Simulation summary

CaFe2O4-type BaDy2O4 by r²SCAN → shear modulus of elasticity 64 GPa, tensile modulus 165 GPa
BiSnTe (space group P-3m1) by r2SCAN+rVV10 → shear modulus of elasticity 32 GPa, tensile modulus 78 GPa
CuBe4N3 (space group R-3m) by r2SCAN+rVV10 → shear modulus of elasticity 132 GPa, tensile modulus 325 GPa
Ta5W2Mo2B2 (space group Cmmm) by r²SCAN → shear modulus of elasticity 135 GPa, tensile modulus 348 GPa